crystal & symmetry & system & functional & remark & ideal hydrostatic tensile strength (first peak of the true stress) [GPa] & engineering mean linear strain at the peak stress [%] & ratio of the ideal strength to the triaxial modulus 3B \\
\hline
NiSi & Pnma & MnP-type structure, axes b < a < c, in hydrostatic tension & r2SCAN meta-GGA & not checked against measurements; not well converged with the k-mesh, so an early peak may not be real; in r2SCAN an instability sets in before the peak & 25.4 & 10 & 0.047 \\